Computed values

ordered In0.25Al0.75As (11-20) (P3m1), 8.2 Å film; HSE06; surface energy 0.61 J/m^2
IrB (P-6m2), (11-20) surface, 4.5 Å film; r2SCAN+SOC; surface energy 2.38 J/m^2
Sc3GeTe2 (C2/c), (010) surface, 18.1 Å film; HSE06 (remark: doubtful: it includes the strain energy of another functional's geometry); surface energy 1.38 J/m^2
CsLuTe2 (P63/mmc), (11-20) surface, 8.8 Å film; HSE06; surface energy 0.33 J/m^2
MnCo5 intermetallic (P4/mmm), (110) slab, 6.9 Å film; PBEsol; surface energy 3.13 J/m^2
RuRhCoAl intermetallic (P3m1), (11-20) slab, 8.2 Å film; PBEsol; surface energy 2.53 J/m^2
MgPd7Sb2As2 (C2/m), (100) surface, 8.1 Å film; r2SCAN+SOC (remark: doubtful: it includes the strain energy of another functional's geometry); surface energy 0.93 J/m^2
MnFeCoNi intermetallic (I-4m2), (100) slab, 5.2 Å film; HSE06 (remark: doubtful: it includes the strain energy of another functional's geometry); surface energy 0.76 J/m^2
InSn3 intermetallic (P63/mmc), (0001) slab, 5.5 Å film; HSE06 (remark: doubtful: it includes the strain energy of another functional's geometry); surface energy 0.25 J/m^2
BaGdO2 (barium gadolinium oxide) (R-3m), (11-20) slab, 7.1 Å film; HSE06 (remark: doubtful: it includes the strain energy of another functional's geometry); surface energy 0.82 J/m^2
Fe2Ni7 intermetallic (P-31m), (0001) slab, 6.0 Å film; BEEF-vdW (remark: doubtful: it includes the strain energy of another functional's geometry); surface energy 1.82 J/m^2
FeIr2Pd intermetallic (R-3m), (11-20) slab, 8.1 Å film; PBEsol; surface energy 2.81 J/m^2
LiO2 (Pbca), (001) surface, 11.0 Å film; r²SCAN; surface energy 0.41 J/m^2
CsSrBr3 (cesium strontium bromide) (R3c), (11-20) slab, 4.2 Å film; r²SCAN (remark: doubtful: it includes the strain energy of another functional's geometry); surface energy 0.24 J/m^2
BaAlSiF (100) (P4/nmm), 8.4 Å film; r2SCAN+D4+SOC; surface energy 0.83 J/m^2
Hf4MoPd intermetallic (P4/mmm), (101) slab, 9.4 Å film; PBEsol; surface energy 2.30 J/m^2